DFT results

PbSnSeTe [R3m]; DFT-PBEsol (remark: without LO-TO splitting); highest-frequency Γ mode without LO–TO splitting: 122 cm⁻¹
Lu (lutecium) [P63/mmc], at 1 GPa; PET-OMAD-S (machine-learned potential) (remark: without LO-TO splitting); highest-frequency Γ mode without LO–TO splitting: 116 cm⁻¹
TaMoN [R3m]; DFT-PBEsol (remark: without LO-TO splitting); highest-frequency Γ mode without LO–TO splitting: 630 cm⁻¹
YCu [Pm-3m]; PET-OMAD-S (machine-learned potential) (remark: without LO-TO splitting); highest-frequency Γ mode without LO–TO splitting: 145 cm⁻¹